Computed values

r²SCAN+rVV10 run on Si/Ce co-substituted HfO2 (monoclinic, P21/c) with cation fractions of 3.12% and 3.12%, respectively, σ = 0, single SQS configuration, Hf30SiCeO64 finished: mean Born dynamical charge of Si = 4.31 e, mean Born dynamical charge of Hf = 5.13 e, mean Born dynamical charge of Ce = 5.39 e, mean Born dynamical charge of O = -2.56 e